{"formula": "hafnium titanium gallium oxide (HfTi5Ga2O2)", "sg": "Amm2", "xc": "PBEsol", "formation energy [eV/atom]": -1.42}
{"formula": "barium copper titanium hydride (BaCuTiH6)", "sg": "F-43m", "case": "constrained to the SrCuTiH6 lattice", "xc": "AM05", "net magnetic moment μ [μB/atom]": 0.12}
{"formula": "calcium zinc oxide (CaZn2O3)", "sg": "Immm", "xc": "MS2", "remark": "doubtful: it includes the strain energy of another functional's geometry", "formation energy [eV/atom]": -1.92}
{"formula": "SrCaPb2S4", "sg": "Imma", "xc": "r2SCAN", "theoretical smallest direct gap [eV]": 2.513}
{"formula": "Pb2H6Zn", "sg": "P21/c", "xc": "optB88-vdW", "remark": "without LO-TO splitting", "maximum zone-center phonon frequency (no LO-TO splitting) [1/cm]": 1718}
{"formula": "CS2", "sg": "Cmce", "case": "at 1 GPa", "xc": "LDA", "average volume per atom [Å³ per atom]": 20.0}
{"formula": "C18H4Cl4As4S4", "sg": "P-1", "case": "uniaxially strained by -1.5% along [001]", "xc": "PET-OMat-S+D3(BJ) (machine-learned potential)", "total energy per atom referenced to zero strain [meV atom⁻¹]": 0.328, "uniaxial normal stress (compression negative) [GPa]": -0.446}
{"formula": "C6H4N2Se", "sg": "P21/c", "case": "at a pressure of 3 GPa", "xc": "SOGGA11", "remark": "doubtful", "effective mass of electrons [m_e]": 3.90}